Simulation summary

Q: What does GGA-PBEsol give for MgCd2Se3 in Cmc2_1, #36?
A: The formation energy is -0.78 eV/atom.

Q: What does PBEsol+D3(BJ) give for LiCa2AgF6 in R3, #146?
A: The theoretical band gap is 3.14 eV.

Task: estimate the optB88-vdW result for MgZr2Rh in P4mm, #99 (uniaxial ε_[110] = +1.5%, ε⊥ = 0).
Answer: density of states within about 0.2 eV of the Fermi level 0.521 states/eV per atom, mean Fermi velocity 3.935 10⁵ m/s, energy relative to the unstrained cell 2.189 meV/atom and uniaxial stress, positive in tension 2.403 GPa

Task: estimate the r²SCAN result for KTe in Pbam, #55 (remark: without LO-TO splitting).
Answer: highest zone-center phonon 158 cm-1